We ran DD-PBE0 on HSE06 geometries on a substitutional W impurity at the Ti site in rutile TiO2 (charge 0, spin 1, about Cs symmetry, nucleus: Ti with 6 O at 1.99 to 2.06 Å, with the most spin) (remark: hardly checked against measurements for such a metal; the orbital term is left out, and may be large) and found that its ⁴⁷Ti anisotropic hyperfine coupling b (A∥ = a + 2b) is 5.65 MHz.